Simulation summary

1. Fe3Ni3Pt2 (Pmmm, #47): DFT (r2SCAN) magnetic moment 1.57 μB/atom
2. MnNa2S4Ti (P2/m, #10): hybrid DFT (HSE06) magnetic moment 0.00 μB/atom
3. Ag5Hg4P8Cl5 (C2/m): DFT (r2SCAN) magnetic moment 0.00 μB/atom
4. Al2Ge2O8Sr (P-3, #147): DFT (r2SCAN) magnetic moment 0.00 μB/atom
5. AsBiHg (C2/m, #12): r²SCAN+rVV10 magnetic moment 0.00 μB/atom
6. BaCd2O3 (Pmmn, #59): hybrid DFT (HSE06) magnetic moment 0.00 μB/atom
7. Ir2O5 (C2/c): DFT (r2SCAN) magnetic moment 0.00 μB/atom
8. Li5S8Ti3 (R-3m, #166): DFT (r2SCAN) (remark: the magnetic order is undecided) magnetic moment 0.06 μB/atom
9. Li4Ni3Ti3Nb2O16 (P1): r²SCAN+U magnetic moment 0.00 μB/atom
10. LiScSe2 (Fd-3m, #227): r²SCAN+rVV10 magnetic moment 0.00 μB/atom
11. AgAlCdTe3 (C2221, #20): r²SCAN+rVV10 magnetic moment 0.00 μB/atom
12. tungsten sulfoselenide (WSeS) (P-6m2, #187): vdW-DF3-opt2 magnetic moment 0.00 μB/atom